Computed values

one-shot HSE06 on r²SCAN+rVV10 orbitals and geometries run on isolated slab with 6 metal-atom layers built from bulk P21/c HfO2 in the (-111) orientation, clean surfaces, 1 Ba substituting for Hf and 1 O vacancy per 44 Å² cell, dopants in the subsurface (second) cation layer (remark: not checked against measurements) finished: solution energy (taking up rock-salt BaO and giving off monoclinic HfO2) = 1.874 eV per Ba